First-principles data

formula & symmetry & method & relative energy of the lowest competing CSP structure (this crystal = 0, both MLIP-relaxed) [meV per atom] \\
\hline
AlRuO₄ (aluminum ruthenium oxide) & I4₁md, No. 109 & a learned potential & 10 \\